r²SCAN+rVV10 gives the reaction O-H* + SiH2I2 → O-SiHI2* + H2 on methylated amorphous SiO2 with 2.8 × 10¹⁴ Si-CH3/cm² and 1.4 × 10¹⁴ OH/cm² (SiOCH model) (in-plane cell area 1.45 nm²) (remark: one patch of a glass that a learned potential made; the slab may have a lower form) a H-H distance at the transition state (a bond that the reaction forms) of 1.12 Å, a Si-O distance at the transition state (a bond that the reaction forms) of 1.81 Å, a O-H distance at the transition state (a bond that the reaction breaks) of 1.15 Å, a Si-H distance at the transition state (a bond that the reaction breaks) of 1.66 Å and a lower bound on the transition state's imaginary frequency of 1328 cm-1.
r²SCAN+rVV10 predicts that the reaction AsH2* + H* → AsH* + H2(g) (elimination from an adsorbed fragment; the group's H leaves with the other site's H) at the two atoms of one dimer (Ge-AsH2 and Ge-H) on H-terminated Si(001)-(2×1) except at the reaction site (in-plane supercell area 2.36 nm²) has a H-H distance at the transition state (a bond that the reaction forms) of 0.78 Å, a As-H distance at the transition state (a bond that the reaction breaks) of 2.41 Å, a Ge-H distance at the transition state (a bond that the reaction breaks) of 2.42 Å and a lower bound on the transition state's imaginary frequency of 256 cm-1.
r²SCAN+rVV10 predicts that the reaction Si-H* + EtOH → Si-OEt* + H2 (EtOH = ethanol) on H-capped silicon (100)-(2×1) surface, one H on each atom of the dimers (in-plane cell area 1.18 nm²) has a H-H distance at the transition state (a bond that the reaction forms) of 1.16 Å, a O-Si distance at the transition state (a bond that the reaction forms) of 1.86 Å, a Si-H distance at the transition state (a bond that the reaction breaks) of 1.79 Å, a O-H distance at the transition state (a bond that the reaction breaks) of 1.12 Å and a lower bound on the transition state's imaginary frequency of 1093 cm-1.